First-principles data

| Formula | Space group | System | Theory | Remark | Result |
|---|---|---|---|---|---|
| RuAl (ruthenium aluminide) | Pm-3m, no. 221 | freestanding 1.05 nm thick membrane with (110) surface orientation, made, slab of 5 atomic layers, ordered O adlayer (7.9 atoms/nm²) on the top surface | RPBE on rescaled r2SCAN geometries | functionals differ widely on its moments | largest local magnetic moment on any atom 0.00 μB |
| fragmentation of gaseous SbH2(SH) into SbH2 and SH⁻ upon electron capture | - | - | PBE0-D3(BJ)//ωB97X-D3(BJ) | not checked against measurements | 0 K thermochemical limit for the reaction 0.33 eV |
| amorphous InGaZnO4 of low density (4.75 g/cm³) | - | In atom (neighbours O at 2.07, 2.16, 2.16, 2.25 and 2.25 Å; nearest metal Ga at 2.97 Å; 2.15 Å from the defect) at an O vacancy (charge +1; the missing O was bonded to 3 In; nearest metals In at 1.8 Å, In at 2.0 Å, In at 2.2 Å, Zn at 3.2 Å and Zn at 3.4 Å) | LAK on r2SCAN geometries | not checked against measurements; a learned potential made the glass; the isotropic part lacks core polarization; this form is never the stable one in HSE06 | isotropic hyperfine parameter a for In-115 80.0 MHz; ¹¹⁵In HFCC (smallest-magnitude principal component) 71.0 MHz; ¹¹⁵In HFCC (intermediate-magnitude principal component) 73.0 MHz; largest-magnitude principal value of the ¹¹⁵In hyperfine tensor 97.0 MHz |
| zirconium nickel oxide Zr3NiO | Cmcm, no. 63 | r2SCAN cell and atomic positions, with b > c > a | LAK | - | (ρ₀λ)_a, constant mean free path 12.5 ×10⁻¹⁶ Ω m²; (ρ₀λ)_b, constant mean free path 19.7 ×10⁻¹⁶ Ω m²; resistivity–mean free path product for transport along c, constant-λ approximation 17.7 ×10⁻¹⁶ Ω m²; ρ×λ figure of merit (constant mean free path, from the isotropic average of the conductivity tensor) 16.0 ×10⁻¹⁶ Ω m² |
| amorphous SiO2 network | - | reaction Si-O + H2O → Si-OH + H-O of one molecule with one Si-O bond, a single typical 1.62 Å bond between the attacked Si (bound to 4 O) and the leaving O (bound to 2 Si, bond angle 128°) | r2SCAN on r2SCAN+rVV10 geometries | not checked against measurements; a learned potential made the glass | pre-reaction complex (PRC) formation energy from the free gas molecule and the empty glass host -0.19 eV |
| gaseous SnOCl2 | - | name: dichlorooxotin | ωB97M-V//ωB97X-D3(BJ) | - | O 2p AO contribution to the ionized MO (vertical ionization) 90 %; Cl 3p AO contribution to the ionized MO (vertical ionization) 5 %; rms radius of the orbital vacated by ionization without geometry relaxation 1.2 Å |
| Si3N4/Al0.25Ga0.75N (polar faces) | - | Si atom (bonded to 4 N at 1.65 to 1.77 Å; 3.1 Å from the defect's centre; 2.8 Å into the amorphous Si3N4 from the interface at the metal face (0001) of Al0.25Ga0.75N) at interstitial H (charge +1; 1.5 Å into the amorphous Si3N4 from the interface at the metal face (0001) of Al0.25Ga0.75N) in a stack | r2SCAN ΔSCF on HSE06 geometries | atoms' shifts narrowly missed their lab check; one small model of the interface; the frozen core made Si's shifts 12% too large in test molecules | ΔEB(Si 2p) relative to the same atom in the defect-free system 0.35 eV |
| [BiF4(H2O)]− in water | - | distorted SPY-5, singlet | ωB97M-V/SMD//B3LYP-D4 with no outer waters | - | highest occupied orbital eigenvalue εH -10.223 eV; LUMO eigenvalue (state may have diffuse character) 1.010 eV; implicit solvation energy -346.2 kJ mol⁻¹; dipole moment relative to the centre of mass 12.19 D |
| gaseous SBr2 | - | - | PBE0-D3(BJ) | - | R(S-Br), central atom-ligand 2.171 Å; central S atomic charge from intrinsic atomic orbitals 0.09 e; QTAIM charge on the central S 0.15 e |
| pristine Co(0001) | - | reaction Mo(NMe2)4 → C8H23MoN4* + H* (by C-H scission; Mo(NMe2)4 = tetrakis(dimethylamido)molybdenum), supercell area 0.84 nm², p_gas = 10 Pa | transition-state theory on optB88-vdW//r2SCAN+rVV10 | r2SCAN+rVV10 missed its lab check on sticking probabilities; crowded by its periodic images; with estimated vibrations | Arrhenius activation energy at 250 °C, relative to the adsorbed state 0.65 eV; log10 of the rate constant from the adsorbed state in s⁻¹ at 250 °C 7.3; log10 of the back-reaction rate constant in s⁻¹ at 250 °C 2.3; log10 of the reaction probability at 250 °C 0.0 |
| gas-phase DEA pathway of As(SiH3)3 with As(SiH3)2⁻ as the ionic fragment and SiH3 as the neutral fragment | - | - | r2SCAN-D4//ωB97X-D3(BJ) | not checked against measurements | 0 K thermochemical limit for the reaction 0.55 eV |
| gaseous FeCl2(CO)4 | - | name: tetracarbonyldichloroiron | ωB97M-V//ωB97X-D3(BJ) | - | Fe 3d AO contribution to the excess-electron MO (optimized anion) 68 %; Cl 3p AO contribution to the excess-electron MO (optimized anion) 23 %; root-mean-square orbital radius r_rms of the excess electron (relaxed anion) 1.6 Å |
| shorted MIM structure with iridium-terminated IrAl(001) plates and a (001)-oriented P4mm KNbO3 insulator | - | 17 cation planes thick, ending in NbO2, CsCl-type IrAl strained to fit the film, abrupt single-domain model, at the interface that the polarization points away from | r2SCAN+rVV10 | not checked against measurements; the electrode is strained by up to 6.1% | distance between the film's outermost cation plane and the first electrode plane 2.12 Å; rumpling of the electrode's first atomic plane 0.00 Å; electrode Bader charge (half nearest the interface) 0.13 e/nm²; mean Bader charge on the outermost oxygen atoms of the film -1.15 e; maximum height of the film's O atoms above its outermost cation plane 0.01 Å |
| gaseous SiCl2 | - | name: silicon dichloride | ωB97M-V without VV10//ωB97X-D3(BJ) | - | dipole moment 1.05 D; mean electronic polarisability at zero frequency 8.63 Å^3 |
| decomposition of surface-bound CH2CO to surface-bound CH2C and oxygen adatom on Ru(10-11) | - | - | optB88-vdW//rev-vdW-DF2 | not checked against measurements | ΔE of reaction with adsorbates at infinite separation -0.79 eV |
| vacuum-separated ZrO2 (100) slab containing 6 cation planes and constructed from the non-centrosymmetric orthorhombic structure (space group Pca2_1) | - | bulk P ∥ c, 2×1 cell, adsorbate-free | r2SCAN+rVV10 | not checked against measurements | cation layer 1 effective coordination number (layers numbered from the surface, mean of top and bottom) 4.8; cation layer 2 effective coordination number (layers numbered from the surface, mean of top and bottom) 6.0; cation layer 3 effective coordination number (layers numbered from the surface, mean of top and bottom) 6.4 |
| HfO2:In (Pca2₁, 12.5% cation-site substitution, 3.12% of O sites vacant for charge balance) | - | zero stress, one Hf28In4O62 special quasirandom structure (SQS) | PBEsol | - | mean static relative permittivity at constant strain 22.1; long-axis (a) static dielectric constant, strain-clamped 19.8; constant-strain static dielectric constant, b-axis component 22.6; static dielectric constant parallel to the polarization axis c at constant strain 23.8 |
| Ru dissolved interstitially in low-k organosilicate glass (SiCOH) with two CH3 groups for every three Si | - | charge state +1, averaged over the lowest-energy site in each cell | r2SCAN | this method missed its lab check; the glass is a bond-switching model | shortest Ru–X distance (X = any atom) 2.24 Å |
| amorphous form of In2O3 | - | O atom (bonded to 4 In at 2.06 to 2.22 Å), pristine, quenched model 2 | HSE06 on r2SCAN geometries | such values missed their lab check; a learned potential made the glass | ¹⁷O quadrupole coupling C_Q (eQV_zz/h) -2.74 MHz |
| gas-phase DEA channel AlH2(CH=CH2) + e⁻ → AlH2⁻ + C2H3 | - | - | B2GP-PLYP-D3(BJ)//ωB97X-D3(BJ) | not checked against measurements | 0 K thermochemical limit for the reaction 2.96 eV |
| gas-phase electron-impact dissociative ionization Mo(C2H4)(CO)4 + e⁻ → CO⁺ + Mo(C2H4)(CO)3 + 2e⁻ | - | - | PBE0-D3(BJ)//ωB97X-D3(BJ) | not checked against measurements | 0 K thermochemical limit for the reaction 15.68 eV |
| alpha-germanium | - | Ag at a substitutional site (Ag_Ge), overall spin moment 1 μB when the defect charge is 0, 2 μB when it is -1 | HISS | the spin is unsure; such values missed their lab check | relaxation energy in charge state 0, from the equilibrium geometry of charge state -1 0.07 eV; electron–phonon coupling strength (Huang–Rhys factor) in charge state 0, from the geometry of charge state -1 6.8; effective phonon energy at charge 0, 0/-1 configuration coordinate 11 meV; relaxation energy in charge state -1, from the equilibrium geometry of charge state 0 0.08 eV; electron–phonon coupling strength (Huang–Rhys factor) in charge state -1, from the geometry of charge state 0 6.6; effective phonon energy at charge -1, 0/-1 configuration coordinate 12 meV |
| one F atom replacing one O atom in amorphous In-Ga oxide (In:Ga atomic ratio 1:1) | - | charge -1, as a fluoride ion, with two electrons trapped near it, with F bonded to Ga at 1.93 Å, In at 2.21 Å | r2SCAN | a learned potential made the glass | ω_max of the defect (harmonic, host fixed) 386 cm⁻¹; Bader charge q_Bader of that F -0.79 e |
| aqueous GeHF2-SiH3 + OH⁻ reaction (Ge–Si cleavage, SiGe cluster model) | - | 3 extra explicit H2O, [etchant] = 1 M, associative pathway | ωB97M-V/SMD//B3LYP-D4 | this method missed its lab check; in ωB97M-V/SMD it lies below a neighboring minimum, so is no barrier from that side | Gibbs free energy of TS3 (H transfer) relative to the separated reactants at 25 °C 77.1 kJ mol⁻¹ |
| AlCl3/RuO2(110), clean surface | - | not dissociated, surface concentration 0.85E14 cm-2 | r2SCAN+rVV10 | the slab's magnetism is unchecked; the slab's magnetism is probably much exaggerated | net atoms-in-molecules (Bader) charge on the adsorbate 0.46 e; work function shift upon adsorption 0.91 eV; absolute Hirshfeld spin moment of the adsorbate 0.05 μB |
| hydroxylated α-Al2O3(0001) with a bridging OH density of 15.3 nm⁻² | - | band of the O-H stretch of hydrogen-bonded OH bonded to two Al (the higher in wavenumber of 2 such; one mode per cell) at the reacting site after the step O-H* + Hf(OMe)4 → O-Hf(OMe)3* + MeOH, 1.4 nm² surface cell | PBEsol | the product may have lower forms | average length of the bonds undergoing the stretching vibration 0.997 Å |
| vacuum-separated Hf0.5Zr0.5O2 (010) slab containing 6 cation planes and constructed from the non-centrosymmetric orthorhombic structure (space group Pca2_1) | - | polar axis c, Hf and Zr in alternate planes, with 1 × (3 O replaced by 2 N) on each face per 27 Å² cell | r2SCAN+rVV10 | not checked against measurements | ⟨dM–N⟩ for μ_4-N at the lower-E_vac surface 2.12 Å; average Bader charge of N bonded to 4 cations at the surface with the lower vacuum level -1.68 e; ⟨dM–O⟩ for μ_2-O at the lower-E_vac surface 2.02 Å; average Bader charge of O bonded to 2 cations at the surface with the lower vacuum level -1.30 e; ⟨dM–O⟩ for μ_4-O at the lower-E_vac surface 2.19 Å; average Bader charge of O bonded to 4 cations at the surface with the lower vacuum level -1.37 e |
| Ca-substituted wurtzite ZnO (8.33% cation-site substitution) | - | (0001) thin film under -3% biaxial strain, one quasirandom Zn44Ca4O48 supercell | r2SCAN+rVV10 | - | average QTAIM atomic charge of Zn 1.28 e; average QTAIM atomic charge of Ca 1.53 e; average QTAIM atomic charge of O -1.30 e |
| gas-phase dissociative electron attachment e⁻ + YCl2(OMe) → YCl2⁻ + OCH3 | - | - | B2GP-PLYP-D3(BJ)//ωB97X-D3(BJ) | not checked against measurements | 0 K thermochemical limit for the reaction 3.52 eV |
| O-deficient orthorhombic Pca2_1 Hf0.5Zr0.5O2 with uncompensated vacancies on 1.56% of the O sites | - | (001) thin film under -2% biaxial strain, one quasirandom Hf16Zr16O63 supercell | r2SCAN | not checked against measurements | mean static relative permittivity at constant strain 22.0; through-thickness static dielectric constant at fixed strain 23.6; ε∞ (mean) 5.07; long-axis (a) static dielectric constant, strain-clamped 19.3; constant-strain static dielectric constant, b-axis component 23.1; static dielectric constant parallel to the polarization axis c at constant strain 23.6 |
| sublimation Zn2(C11H17)2(s) → Zn2(C11H17)2(g) (C11H17 has SMILES CCc1c(C)c(C)[c-](C)c1C) | - | molecular solid, P-1, 2 f.u. per primitive cell | rev-vdW-DF2 | this method missed its lab check on differences between like compounds; this functional's sublimation energies depend on the pseudopotentials | ΔE_sub (static, no vibrations) 145.5 kJ mol⁻¹; ΔH_subl at 298 K (est., static energy less 2RT) 140.5 kJ mol⁻¹; E(unrelaxed isolated molecule) − E(crystal per molecule) 152.5 kJ mol⁻¹; molecular relaxation energy (gas-phase minimum minus isolated molecule at its crystal geometry) -7.0 kJ mol⁻¹ |
| dimerized Si(100) (2×1) with a monolayer of H, one on each dimer atom | - | surface Si atom (bonded to H and 2 Si, and to Al of the adsorbate; 0.2 Å above the adsorbate-free surface's top heavy atom) beside reacted AlMe2(OiPr) (inserted into a surface Si-Si bond), at a coverage of 0.85/nm² | HSE06 ΔSCF on r2SCAN+rVV10 geometries | its lab check passed, but had no case like this; other products may be lower | Si 2p3/2 XPS binding energy referred to the vacuum level of the surface before adsorption and calibrated to a single measured peak 103.56 eV; EB(Si 2p3/2) − EB(substrate Si 2p3/2) -0.35 eV |